Simulation summary

## neutral In atom interacting with a neutral Au atom in vacuum, lowest state found, positive when the dipole vector (− to +) points toward Au
scalar-relativistic r2SCAN results
dipole moment (1.5 Å apart): -0.43 D
dipole moment (1.6 Å apart): -0.27 D
dipole moment (1.8 Å apart): -0.26 D
dipole moment (2 Å apart): -0.52 D
dipole moment (2.2 Å apart): -1.00 D
dipole moment (2.4 Å apart): -1.67 D

## gaseous Ta(acac)(OMe)4, from the crystal with space group Pbca, 8 formula units per primitive cell
rev-vdW-DF2 results
dipole moment: 4.75 D
mean Ta-O bond length: 1.995 Å

## gaseous SnMe2(OMe)2
PBE0-D3(BJ) results
dipole moment: 1.72 D
HOMO energy: -7.34 eV
calculated HOMO-LUMO gap: 6.80 eV
zero-point energy: 406.3 kJ/mol
standard entropy at 298 K: 476 J/(mol K)
harmonic wavenumber of the strongest infrared band: 1120 cm-1

## gaseous Nb(SiMe3)F4
PBE0-D3(BJ) results
dipole moment: 2.20 D
HOMO energy: -7.28 eV
calculated HOMO-LUMO gap: 4.79 eV
zero-point energy: 315.8 kJ/mol
standard entropy at 298 K: 503 J/(mol K)
harmonic wavenumber of the strongest infrared band: 863 cm-1